Computed values

r²SCAN ΔSCF on r²SCAN+rVV10 geometries run on bare Ta(110) surface, F atom (bonded to 3 Ta of the surface; one of 3 alike) of reacted ClF3 (split into Cl (on Ta) and 3 × F (on Ta)), coverage 0.81 per nm² (remark: not checked against measurements; other products may be lower) finished: core-level F 1s binding-energy shift (relative to F bonded to Cl in gaseous ClF3, a mean over 3 such atoms, after adding the adsorbate-free surface's work function) = -2.81 eV, initial-state part of the F 1s shift (relative to F bonded to Cl in gaseous ClF3, a mean over 3 such atoms, after adding the adsorbate-free surface's work function) = 0.13 eV, final-state (screening) part of the F 1s shift (relative to F bonded to Cl in gaseous ClF3, a mean over 3 such atoms, after adding the adsorbate-free surface's work function) = -2.94 eV
HISS + transition-state theory with a kT/h prefactor run on ordinary Si-N bond near the interface of Si3N4 with Si(001), 1.8 Å into the amorphous Si3N4 from interface 1, total charge 0, reaction: among the atoms of Si-N + H2, a step that breaks H-H and forms Si-H, Si-H and N-H (remark: one path at one site in one model; a more direct path may be much lower; not checked against measurements) finished: log10 of the zero-point-corrected forward rate per second (at 125 °C) = -8.8, log10 of the zero-point-corrected forward rate per second (at 400 °C) = 0.3, log10 of the zero-point-corrected reverse rate per second (at 125 °C) = 7.0, log10 of the zero-point-corrected reverse rate per second (at 400 °C) = 9.7